Simulation summary

Task: estimate the HSE06 result for Cu3Tl4F10 (#139).
Answer: calculated band gap 0.00 eV

Q: What does r2SCAN give for MoSr3N4 (#31)?
A: The Bader volume averaged over Sr sites is 19.6 Å3, the Bader volume averaged over Mo sites is 12.7 Å3 and the Bader volume averaged over N sites is 20.7 Å3.

Q: What does r2SCAN give for ZrPa2Ca3N6 (#12)?
A: The reflectance dip wavelength is 670 nm and the reflectance at the dip minimum is 13 %.

Q: What does r2SCAN give for Gd2O2Se (P-3m1)?
A: The m_e* (∥ ab) is 0.90 m₀ and the m_e* along c is 0.91 m₀.